DFT results

hexagonal AlN (P63mc), (10-10) cleavage with Be replacing Al atoms at the fracture plane, wurtzite-type, 1 Be per 4 planar primitive cells (1.62 at./nm²), electrically neutral cell, fracture through the 1.79 Å gap between atomic planes, Al and N in the outermost layer of each face
functional: r2SCAN+rVV10 on r2SCAN geometries
remark: not checked against measurements; may depend on the slab's thickness
change in the relaxed work of separation per Be atom (its segregation energy from the crystal to the new surface, negative if it embrittles): -2.05 eV
relative change in the relaxed work of separation (from the pure crystal's): -10.2 %
relaxed work of separation (both faces together): 4.71 J/m²

the aqueous cleavage of the Si-N bond of SiF3-NHSiH3 (a cluster model of silicon nitride) by OH⁻ with N(CH3)4⁺, 3 further explicit waters, etchant at 1 mol/L, its parts already together, associative path
functional: ωB97M-V/SMD//B3LYP-D4
remark: this method missed its lab check
Gibbs energy of the reactant complex relative to the separated reactants (25 °C): 1.6 kJ/mol
Gibbs energy of the first transition state relative to the separated reactants (Si-O forms and H transfer, 25 °C): 17.4 kJ/mol
Gibbs energy of the first intermediate relative to the separated reactants (adduct, 25 °C): -80.8 kJ/mol
Gibbs energy of the second transition state relative to the separated reactants (H transfer, 25 °C): -17.5 kJ/mol
Gibbs energy of the second intermediate relative to the separated reactants (adduct, 25 °C): -23.8 kJ/mol
Gibbs energy of the third intermediate relative to the separated reactants (adduct, 25 °C): -39.4 kJ/mol